When AgCuCdSiSe4 [I-4] is calculated with HSE06, the calculated band gap is 1.4 eV.
When LaCuI$_4$ [P4/nbm] is calculated with DD-r2SCANH with spin-orbit coupling, the calculated band gap is 3.5 eV.
We ran GW (G₀W₀@r2SCAN) on MgB16N16 [R3m] (start: r²SCAN) and found that its calculated band gap is 3.3 eV.
We ran r2SCAN+rVV10 on Sc3Sb2Te [Immm] and found that its calculated band gap is 0.0 eV.
We ran r2SCAN on Ca7RuO7 [P4/nmm] and found that its calculated band gap is 0.0 eV.
We ran r2SCAN+rVV10 on CaMgS$_2$ [P3m1] and found that its calculated band gap is 3.4 eV.
When TaMo$_3$Se$_2$S$_6$ [Pmm2] is calculated with r2SCAN+rVV10, the calculated band gap is 0.0 eV.
When Bi$_3$Sb$_2$Br$_{15}$ [Cmc2$_1$] is calculated with HSE06, the calculated band gap is 3.0 eV.
When CoPt$_2$Cu [P4/mmm] is calculated with r2SCAN, the calculated band gap is 0.0 eV.
When NaLi2Ti8Ga7Al2 [Cmcm] is calculated with r2SCAN+rVV10, the calculated band gap is 0.0 eV.
When Be2SnO4 [R-3] is calculated with HSE06, the calculated band gap is 4.3 eV.
When Zn$_{30}$OTe$_{24}$S$_5$ [P1] is calculated with HSEsol, the calculated band gap is 1.5 eV.
We ran r2SCAN on MgCu [P6$_3$/mmc] and found that its calculated band gap is 0.0 eV.
We ran HSE06 on La2BiInN2 [R3m] and found that its calculated band gap is 0.9 eV.
When Bi$_{16}$AuZr$_{15}$O$_{56}$ [P1] is calculated with HSE06, the calculated band gap is 2.0 eV.
We ran HSEsol on AgCd26Se26At [R3m] and found that its calculated band gap is 1.2 eV.